Simulation summary

[HSE] CsScBr4 in P-1, No. 2: V/N = 38 Å³ per atom
[r²SCANh, of the electrons alone, at long wavelengths] BaTiOF4 in Cc: optical anisotropy Δn = 0.175, index of refraction = 1.648
[r²SCAN] CoAu2AlO4 in R-3m, No. 166: heat of formation = -1.5 eV atom⁻¹
[r²SCAN+rVV10] NH4In4IBr4 in P21/m, No. 11: mass per unit volume = 4.55 g/cm3, E_hull (compound itself excluded from the hull) = 24 meV/atom, crystal binding energy relative to isolated atoms = 2.92 eV atom⁻¹
[HSE] Be2WSiN4 in R3m, No. 160: theoretical minimum direct band gap = 2.94 eV, theoretical E_gap with SO coupling = 1.47 eV
[r²SCAN] CuSc2Te4 in Fd-3m: V/N = 29 Å³ per atom
[GGA-PBEsol] Ta5VRe4 in P4/mmm, No. 123: G-modulus = 136 GPa, modulus of elasticity = 352 GPa
[r²SCAN+rVV10] C6Cl6 in P21/c, No. 14, (011) surface: surface energy σ = 0.1 J/m2